First-principles data

With r²SCAN, we obtain for a (021)-oriented surface of Ba3NiZn2 (Cmcm, No. 63) (non-spin-polarized) a vacuum work function of 2.60 eV.

With r²SCAN, we obtain for a (10-18)-oriented surface of Y5ZrN6 (P63/mmc, No. 194) a vacuum work function of 3.11 eV.

With r²SCAN, we obtain for a (0001)-oriented surface of NbPd3 (P63/mmc, No. 194) a vacuum work function of 4.77 eV.

With r2SCAN+rVV10, we obtain for the (101) surface of RhBi3 (Pnma) a vacuum work function of 3.88 eV.

With r²SCAN, we obtain for the (001) surface of Zr9Sn2C6Sb2 (P2/m) a vacuum work function of 5.20 eV.

Calculations on the (0001) surface of K3Sc4Te8 (R-3m) with r2SCAN+rVV10 yield a vacuum work function of 6.30 eV.

Calculations on the (021) surface of LaPa3N4 (Cmmm) with r²SCAN yield a vacuum work function of 2.35 eV.

Calculations on the (001) surface of TaWB2 (P21/m) with r²SCAN yield a vacuum work function of 3.75 eV.

Calculations on a (01-11)-oriented surface of NiPdSb2 (P-3m1, No. 164) (non-spin-polarized) with r2SCAN+rVV10 yield a vacuum work function of 4.71 eV.

As measured, TaB (Cmcm) has a work function of 2.9 eV. With r²SCAN, we obtain for the (131) surface of TaB (Cmcm) a vacuum work function of 3.72 eV.

With r²SCAN, we obtain for a (10-11)-oriented surface of Zr6Ru6OsAl (R-3, No. 148) a vacuum work function of 3.82 eV.

With r²SCAN, we obtain for a (110)-oriented surface of RhIrP (F-43m, No. 216) a vacuum work function of 4.93 eV.

With r2SCAN+rVV10, we obtain for a (001)-oriented surface of NdScNi (Pnma, No. 62) (non-spin-polarized) a vacuum work function of 2.61 eV.

With r²SCAN, we obtain for the (111) surface of Cu3AuH (Pm-3m) a vacuum work function of 4.83 eV.

Calculations on a (001)-oriented surface of Sc3InO2 (Pmmn, No. 59) with r²SCAN yield a vacuum work function of 4.01 eV.

Calculations on a (001)-oriented surface of Cs3Sc8S12 (P2/m, No. 10) with r2SCAN+rVV10 yield a vacuum work function of 2.23 eV.

With r²SCAN, we obtain for the (01-11) surface of RhPd5 (P-3m1) a vacuum work function of 5.02 eV.

With r²SCAN, we obtain for a (10-10)-oriented surface of Mg3Pt3Au2Be (P-62m, No. 189) a vacuum work function of 4.34 eV.

With r²SCAN, we obtain for a (100)-oriented surface of Zr4TiAgIn2 (I4/mcm, No. 140) a vacuum work function of 3.43 eV.

Calculations on a (116)-oriented surface of ZrGeSi (I41/amd, No. 141) with r²SCAN yield a vacuum work function of 4.31 eV.

With PBEsol, we obtain for a (001)-oriented surface of NaY4GaS4 (I4/m, No. 87) a vacuum work function of 3.25 eV.

Calculations on the (211) surface of ZrCu2Zn (Fm-3m) with r²SCAN yield a vacuum work function of 4.04 eV.

With r2SCAN+rVV10, we obtain for a (101)-oriented surface of Be5Sb2Te4 (I41/amd, No. 141) a vacuum work function of 5.04 eV.

Calculations on the (201) surface of Y3Pd2 (P4/mbm) with r²SCAN yield a vacuum work function of 3.26 eV.

Calculations on the (001) surface of K2Nb5O8 (P4/mmm) with r²SCAN yield a vacuum work function of 1.87 eV.

With r²SCAN, we obtain for a (111)-oriented surface of TiTaAl2 (P4/mmm, No. 123) a vacuum work function of 4.53 eV.

Calculations on a (10-11)-oriented surface of Ni3RhTe8 (R-3, No. 148) with r²SCAN yield a vacuum work function of 4.81 eV.

With PBEsol, we obtain for a (10-12)-oriented surface of AuReN2 (P63/mmc, No. 194) a vacuum work function of 5.24 eV.

With r²SCAN, we obtain for a (210)-oriented surface of Th4ZrAgIn2 (I4/mcm, No. 140) a vacuum work function of 3.62 eV.

With r²SCAN, we obtain for a (010)-oriented surface of Zr2GeAs (Cmcm, No. 63) a vacuum work function of 4.26 eV.

With r²SCAN, we obtain for a (001)-oriented surface of TlCu4S3 (P4/mmm, No. 123) a vacuum work function of 3.62 eV.

Calculations on a (10-17)-oriented surface of Hf2Zr5B4N4 (R-3m, No. 166) with r²SCAN yield a vacuum work function of 3.26 eV.